Calculated properties

[DFT (PBEsol)] Ta-V-Mn-Co compound Ta2VMnCo2 (C2/m): density of states within about 0.2 eV of the Fermi level = 1.258 states/eV per atom, spin polarisation near the Fermi level = -9.51 %, largest spin moment on one atom = 0.753 μB